First-principles data

| compound | space group | case | theory | remark | hole conductivity effective mass (directional harmonic mean) [m_0] |
|---|---|---|---|---|---|
| GeC | P63/mmc | - | LDA | doubtful: the gap is so narrow that the bands may be inverted | 0.484 |
| PtZnO3 | No. 63 | P = 4 GPa | r²SCAN | doubtful | 1.418 |